First-principles data

tantalum silicide TaSi (P6_3/mmc), at 1.5 GPa by optB88-vdW -> density of states within about 0.2 eV of the Fermi level 0.848 states/eV per atom
Ti3NiSi4 (Pm), +0.75% biaxial strain in the (001) plane by DFT-PBEsol -> longest distance from Ni to its first shell of neighbours 2.850 Å, strain normal to the (001) plane -1.386 %
Ca2Pb3Ga3 intermetallic (P-4m2), on the lattice of Ca2Pb3Si3 by DFT-PBEsol -> density of states within about 0.2 eV of the Fermi level 0.397 states/eV per atom
SnZnSSe (R3m) by MACE-MPA-0 (machine-learned potential) (remark: doubtful: it relaxed to a cell whose proportions differ from the given one's by over 8%) -> lowest optical phonon at the zone centre (negative if imaginary) 15.18 cm⁻¹